DFT results

crystal, symmetry, case, functional, remark, result
tetragonal BaPbO₂, P4/mmm, on the lattice of BaCaO2, DFT-LDA, -, C33 258.8 GPa; C44 29.91 GPa; Poisson's ratio (Hill) 0.347; longitudinal acoustic velocity (polycrystalline average) 4.633 km s⁻¹; polycrystalline transverse sound velocity 2.244 km s⁻¹; elastic-constant Debye temperature TD 291.6 K
trigonal RbPtO₆I, P312, on the lattice of KPtO6I, r2SCAN meta-GGA, -, C33 74.88 GPa; C44 26.62 GPa; Poisson's ratio (Hill) 0.321; longitudinal acoustic velocity (polycrystalline average) 4.568 km s⁻¹; polycrystalline transverse sound velocity 2.344 km s⁻¹; elastic-constant Debye temperature TD 313.2 K
hexagonal W₄AuGeC₂, P6̄m2, -, DFT (PBEsol), -, C33 373.6 GPa; C44 93.70 GPa; Poisson's ratio (Hill) 0.346; longitudinal acoustic velocity (polycrystalline average) 4.864 km s⁻¹; polycrystalline transverse sound velocity 2.357 km s⁻¹; elastic-constant Debye temperature TD 331.8 K
SrTlO6I, P312, -, r2SCAN meta-GGA, -, C33 87.02 GPa; C44 36.11 GPa; Poisson's ratio (Hill) 0.317; longitudinal acoustic velocity (polycrystalline average) 4.625 km s⁻¹; polycrystalline transverse sound velocity 2.395 km s⁻¹; elastic-constant Debye temperature TD 321.3 K
NiCu6Al, P4/mmm, -, r2SCAN meta-GGA, -, C33 205.8 GPa; C44 100.1 GPa; Poisson's ratio (Hill) 0.332; longitudinal acoustic velocity (polycrystalline average) 5.440 km s⁻¹; polycrystalline transverse sound velocity 2.725 km s⁻¹; elastic-constant Debye temperature TD 402.4 K
Be2CuGaTe4, I-42m, -, HSE06 hybrid DFT, -, C33 88.72 GPa; C44 43.40 GPa; Poisson's ratio (Hill) 0.247; longitudinal acoustic velocity (polycrystalline average) 4.271 km s⁻¹; polycrystalline transverse sound velocity 2.477 km s⁻¹; elastic-constant Debye temperature TD 280.5 K
tetragonal PdHgIn₄, P4/mmm, -, DFT (PBEsol), -, C33 72.23 GPa; C44 26.31 GPa; Poisson's ratio (Hill) 0.339; longitudinal acoustic velocity (polycrystalline average) 3.146 km s⁻¹; polycrystalline transverse sound velocity 1.552 km s⁻¹; elastic-constant Debye temperature TD 180.3 K
tetragonal Ti₄VIn₃, I4/mmm, -, DFT (PBEsol), -, C33 135.6 GPa; C44 71.99 GPa; Poisson's ratio (Hill) 0.344; longitudinal acoustic velocity (polycrystalline average) 5.021 km s⁻¹; polycrystalline transverse sound velocity 2.448 km s⁻¹; elastic-constant Debye temperature TD 315.9 K
tetragonal Zr₃Pd₅, P4/mmm, on the lattice of Ti3Pd5, r2SCAN meta-GGA, -, C33 396.5 GPa; C44 82.84 GPa; Poisson's ratio (Hill) 0.398
trigonal CoCu₃Sn₄, P3̄m1, -, r2SCAN meta-GGA, -, C33 156.9 GPa; C44 66.54 GPa; Poisson's ratio (Hill) 0.318; longitudinal acoustic velocity (polycrystalline average) 4.318 km s⁻¹; polycrystalline transverse sound velocity 2.229 km s⁻¹; elastic-constant Debye temperature TD 283.3 K
CdSnF6, R-3, -, DFT (PBEsol), -, C33 48.24 GPa; C44 29.94 GPa; Poisson's ratio (Hill) 0.104; longitudinal acoustic velocity (polycrystalline average) 2.696 km s⁻¹; polycrystalline transverse sound velocity 1.793 km s⁻¹; elastic-constant Debye temperature TD 235.7 K
tetragonal Ti₂Cu₂Co₂ZnAl, P4̄m2, on the lattice of Ti2Ir2Co2ZnAl, DFT (PBEsol), -, C33 175.9 GPa; C44 82.25 GPa; Poisson's ratio (Hill) 0.331; longitudinal acoustic velocity (polycrystalline average) 5.532 km s⁻¹; polycrystalline transverse sound velocity 2.781 km s⁻¹; elastic-constant Debye temperature TD 394.5 K
TiWS3Se, R3m, -, GFN1-xTB (tight binding), doubtful: it relaxed to a cell whose proportions differ from the given one's by over 8%, C33 88.53 GPa; C44 5.34 GPa; Poisson's ratio (Hill) 0.323
ZrAgGa, P63/mmc, -, HSE06 hybrid DFT, -, C33 123.6 GPa; C44 52.53 GPa; Poisson's ratio (Hill) 0.302; longitudinal acoustic velocity (polycrystalline average) 4.750 km s⁻¹; polycrystalline transverse sound velocity 2.529 km s⁻¹; elastic-constant Debye temperature TD 318.8 K
rhombohedral NaLuSe₂, R3̄m, -, DFT (PBEsol), -, C33 63.10 GPa; C44 25.01 GPa; Poisson's ratio (Hill) 0.230; longitudinal acoustic velocity (polycrystalline average) 3.636 km s⁻¹; polycrystalline transverse sound velocity 2.153 km s⁻¹; elastic-constant Debye temperature TD 245.9 K
Ti2MnRh2CuGa2, P-4m2, -, HSE06 hybrid DFT, -, C33 269.7 GPa; C44 114.7 GPa; Poisson's ratio (Hill) 0.291; longitudinal acoustic velocity (polycrystalline average) 6.092 km s⁻¹; polycrystalline transverse sound velocity 3.309 km s⁻¹; elastic-constant Debye temperature TD 462.2 K
tetragonal Pd₅AuP, P4/mmm, -, DFT (PBEsol), -, C33 279.1 GPa; C44 50.85 GPa; Poisson's ratio (Hill) 0.367; longitudinal acoustic velocity (polycrystalline average) 4.733 km s⁻¹; polycrystalline transverse sound velocity 2.170 km s⁻¹; elastic-constant Debye temperature TD 295.5 K
trigonal sodium hexafluorozirconate, P3̄1m, -, DFT (PBEsol), -, C33 69.35 GPa; C44 35.35 GPa; Poisson's ratio (Hill) 0.278; longitudinal acoustic velocity (polycrystalline average) 4.767 km s⁻¹; polycrystalline transverse sound velocity 2.642 km s⁻¹; elastic-constant Debye temperature TD 363.4 K
trigonal Cs₂CeBr₆, P3̄m1, on the lattice of Cs2CeCl6, SG4, -, C33 34.75 GPa; C44 7.65 GPa; Poisson's ratio (Hill) 0.306; longitudinal acoustic velocity (polycrystalline average) 2.637 km s⁻¹; polycrystalline transverse sound velocity 1.394 km s⁻¹; elastic-constant Debye temperature TD 144.3 K
trigonal NbMoSi₂C₄, P3m1, -, r2SCAN meta-GGA, -, C33 391.4 GPa; C44 56.52 GPa; Poisson's ratio (Hill) 0.315; longitudinal acoustic velocity (polycrystalline average) 8.043 km s⁻¹; polycrystalline transverse sound velocity 4.181 km s⁻¹; elastic-constant Debye temperature TD 608.8 K
tetragonal Sr₅Bi₂OS, P4/mmm, -, HSE06 hybrid DFT, -, C33 83.26 GPa; C44 25.59 GPa; Poisson's ratio (Hill) 0.222; longitudinal acoustic velocity (polycrystalline average) 3.883 km s⁻¹; polycrystalline transverse sound velocity 2.322 km s⁻¹; elastic-constant Debye temperature TD 242.1 K
hexagonal Nb₃AlN₂, P6₃/mmc, -, DFT (PBEsol), -, C33 352.4 GPa; C44 137.6 GPa; Poisson's ratio (Hill) 0.302; longitudinal acoustic velocity (polycrystalline average) 7.044 km s⁻¹; polycrystalline transverse sound velocity 3.750 km s⁻¹; elastic-constant Debye temperature TD 531.7 K
rhombohedral Ba₂AsBr, R3̄m, -, HSE06 hybrid DFT, -, C33 35.34 GPa; C44 14.08 GPa; Poisson's ratio (Hill) 0.261; longitudinal acoustic velocity (polycrystalline average) 3.147 km s⁻¹; polycrystalline transverse sound velocity 1.789 km s⁻¹; elastic-constant Debye temperature TD 174.6 K
rhombohedral BeHgZn₂Te₄, R3m, -, BEEF-vdW, -, C33 83.30 GPa; C44 16.50 GPa; Poisson's ratio (Hill) 0.295; longitudinal acoustic velocity (polycrystalline average) 3.338 km s⁻¹; polycrystalline transverse sound velocity 1.799 km s⁻¹; elastic-constant Debye temperature TD 192.1 K